Simulation summary

Within B3LYP-D4/C-PCM, the AlP model cluster Al(OH)$_{2}$(H$_{2}$O)-PH$_{2}$ at the third transition state of its aluminum–phosphorus bond cleavage by H$_{3}$PO$_{4}$ in aqueous medium (3 further explicit waters, etchant at 1 mol/L, a path on which the metal first binds the new group; at this point: H transfer) is found to have a Al-P distance (bond to the leaving group) of 2.481 Å and a magnitude of the imaginary frequency of 1196 cm-1.